{"compound": "Sr6Ge5N2(001) surface", "space_group": "No. 59", "system": "terminated by 2 Sr over 2 Ge", "method": "DFT-r2SCAN", "γ_surf [J/m2]": 0.77}
{"compound": "CaRuO4(001) surface", "space_group": "No. 60", "system": "terminated by O over O", "method": "DFT-r2SCAN", "γ_surf [J/m2]": 0.59}
{"compound": "Co2As(010) surface", "space_group": "No. 38", "system": "terminated by Co over As", "method": "DFT-r2SCAN", "γ_surf [J/m2]": 1.52}
{"compound": "half-Heusler ThPtSn(110) surface", "system": "terminated by ThPtSn over ThPtSn", "method": "DFT-r2SCAN", "γ_surf [J/m2]": 1.42}
{"compound": "Pr2TiO5(110) surface", "space_group": "No. 62", "system": "terminated by a half-occupied layer of O over Pr, Pr, Ti, 3 O, 3 O, Ti, Pr, Pr, 4 O and Pr", "method": "DFT-r2SCAN", "γ_surf [J/m2]": 0.93}
{"compound": "RhPt4(101) surface", "space_group": "No. 87", "system": "terminated by a half-occupied layer of Rh over Pt", "method": "DFT-r2SCAN", "γ_surf [J/m2]": 2.14}
{"compound": "Mn2NbAl", "space_group": "Fm-3m", "system": "(110) surface, ending in Mn2NbAl over Mn2NbAl", "method": "DFT-r2SCAN", "γ_surf [J/m2]": 1.81}
{"compound": "CaTi2O5(010) surface", "space_group": "No. 55", "system": "terminated by a half-occupied layer of Ti2O2 over O", "method": "DFT-r2SCAN", "γ_surf [J/m2]": 1.35}
{"compound": "Sr2MnTiO6(111) surface", "space_group": "No. 225", "system": "terminated by a half-occupied layer of Mn over SrO3", "method": "r2SCAN+U", "γ_surf [J/m2]": 1.97}
{"compound": "Rh2CuGe(111) surface", "space_group": "No. 225", "system": "terminated by a half-occupied layer of Ge over Rh", "method": "DFT-r2SCAN", "γ_surf [J/m2]": 2.10}
{"compound": "Ba2Nb2O7(130) surface", "space_group": "No. 36", "system": "terminated by O over O and Ba", "method": "DFT-r2SCAN", "γ_surf [J/m2]": 0.89}
{"compound": "Heusler Co2TiSn", "space_group": "Fm-3m", "system": "(111) surface, ending in half a plane of Ti over Co", "method": "DFT-r2SCAN", "γ_surf [J/m2]": 2.56}
{"compound": "rutile NbO2(001) surface", "system": "terminated by a half-occupied layer of NbO2 over NbO2", "method": "DFT-r2SCAN", "γ_surf [J/m2]": 1.28}
{"compound": "GdNiZn(10-10) surface", "space_group": "No. 189", "system": "terminated by Gd over Ni", "method": "DFT-r2SCAN", "γ_surf [J/m2]": 1.50}
{"compound": "BaZrSi2O7", "space_group": "P21/c", "system": "(010) surface, ending in Zr over Ba", "method": "DFT-r2SCAN", "γ_surf [J/m2]": 1.34}
{"compound": "Ba3TiS5(101) surface", "space_group": "No. 140", "system": "terminated by a half-occupied layer of S over Ba", "method": "r2SCAN+rVV10", "γ_surf [J/m2]": 0.63}